DFT results

* Rb2MgSn (Cmcm): r2SCAN meta-GGA mean Bader charge on rubidium atoms 0.70 e, mean Bader charge on magnesium atoms 1.05 e, mean Bader charge on tin atoms -2.45 e